DFT results

Formula & Symmetry & Theory & Energy of formation [eV per atom] \\
\hline
MnCa$_{3}$N$_{3}$ & Cmcm & DFT (r2SCAN) & -1.0 \\
SnGe$_{9}$ & P2$_{1}$ & r²SCAN+rVV10 & 0.0 \\
HgAg$_{2}$SiSe$_{4}$ & Pc & r²SCAN+rVV10 & -0.3 \\
Y$_{7}$TiGeW$_{7}$O$_{32}$ & P1 & r²SCAN+U & -2.9 \\
As$_{4}$S$_{3}$ & P2$_{1}$3 & r²SCAN+rVV10 & -0.1 \\
Zr$_{2}$CuN$_{3}$ & R$\bar{3}$m & hybrid DFT (HSE06) & -1.3 \\
Sc$_{15}$GdO$_{24}$ & P1 & DFT (r2SCAN) & -3.8 \\
Tl3Ni2F7 & Cmmm & r²SCAN+U+rVV10 & -2.1 \\
η-carbide-type Ni$_{2}$Hf$_{4}$O & - & DFT (r2SCAN) & -1.1 \\
WY$_{2}$N$_{2}$ & P4/nmm & DFT (r2SCAN) & -1.5 \\
BaHSi2B2O8F & P1 & DFT (r2SCAN) & -2.7 \\
Nb$_{2}$Hf$_{2}$C$_{3}$As & P6$_{3}$/mmc & DFT (r2SCAN) & -0.9 \\
KMo3Si6N12 & P-62m & r²SCAN+rVV10 & -1.1 \\
Nb$_{21}$Ti$_{6}$C$_{26}$ & Fm$\bar{3}$m & DFT (r2SCAN) & -0.7 \\
GaAsO$_{3}$ & P6$_{3}$22 & r²SCAN+rVV10 & -1.7 \\
Co$_{2}$TiScSi$_{2}$ & P2$_{1}$/m & DFT (r2SCAN) & -0.8 \\